We ran DFT (PBEsol) on the point defect Fe_Ni (next to 8 Al and 6 Ni) in tetragonal Al₄Ni₃Ru (space group P4/mmm) (1-in-12 replacement) and found that its substitution energy is 0.46 eV.